Calculated properties

[r2SCAN] Ba2NiAs2 (No. 12): E_form = -0.95 eV/atom
[HSE06] CaCu2O2 (No. 141): calculated E_g^dir = 2.75 eV
[r2SCAN+U] h-MnInO3 (No. 185): E_form = -1.98 eV/atom
[r2SCAN] Li5NbO4 (No. 1): magnetic moment = 0.00 μB/atom
[r2SCAN] MgSc2ZrO6 (No. 146): shear modulus G = 86 GPa, elastic modulus = 222 GPa
[r2SCAN] SmMn2Ge2 (I4/mmm): shear modulus G = 55 GPa, elastic modulus = 135 GPa
[r2SCAN+rVV10] IrO3F (No. 74) (remark: the magnetic order is undecided): magnetic moment = 0.20 μB/atom
[r2SCAN+rVV10] LaBiRuO5 (P2/m): highest magnetic moment on any atom = 0.79 μB, saturation magnetisation μ_0M_s = 0.00 T, energy by which FM order is favored over the best competing order = -138 meV per magnetic atom